When Br4Cl2Cs2Mo (space group C2/m) is calculated with r2SCAN+U+rVV10, the average spin moment per Mo atom including induced moments is 2 Bohr magnetons. We ran r2SCAN+rVV10 on Cs3O6RbRh2 (space group C2/m) and found that its average spin moment per Rh atom including induced moments is 1 Bohr magnetons. When AlMnMoRu (space group F-43m) is calculated with DFT (r2SCAN), the average spin moment per Mn atom including induced moments is 2.98 Bohr magnetons. We ran DFT (r2SCAN) on Cs2AuF4 (space group P4/mmm) and found that its average spin moment per Au atom including induced moments is 1 Bohr magnetons. We ran DFT (r2SCAN) on Ni2RhZn (space group Cmmm) and found that its average spin moment per Ni atom including induced moments is 0.48 Bohr magnetons. We ran r2SCAN+U on GdFeO3-type LaO3Ti and found that its average spin moment per Ti atom including induced moments is 1 Bohr magnetons. When MnScSe3Tl (space group Cmcm) is calculated with DFT (r2SCAN), the average spin moment per Mn atom including induced moments is 4.84 Bohr magnetons. We ran r2SCAN+U on AsCoO6V (space group P-31c) and found that its average spin moment per Co atom including induced moments is 3 Bohr magnetons. We ran DFT (r2SCAN) on AgNiO4Pt (space group Imma) and found that its average spin moment per Ni atom including induced moments is 1 Bohr magnetons. When CsFeMo2O8 (space group P-3) is calculated with r2SCAN+U, the average spin moment per Fe atom including induced moments is 5 Bohr magnetons. We ran r2SCAN+U+rVV10 on Cl6MnRbSb (space group P312) and found that its average spin moment per Mn atom including induced moments is 5 Bohr magnetons. We ran r2SCAN+rVV10 on Cs3OsCl7 (space group P4/mbm) and found that its average spin moment per Os atom including induced moments is 2 Bohr magnetons.